Calculations on Tl3Sr2PaTe6 in C2/m with r2SCAN+rVV10 yield an energy above hull of 0.0 meV/atom, a cohesive energy of 3.85 eV/atom, a density of 6.72 g/cm³ and a formation energy with spin-orbit coupling of -1.087 eV/atom.
Calculations on IrPd5 in Cmmm with DFT (r2SCAN) yield an absorption of a small sphere in water (400 to 700 nm) of 11 μm²/μm³ and an absorption of a small sphere in water (700 to 1350 nm) of 2.2 μm²/μm³.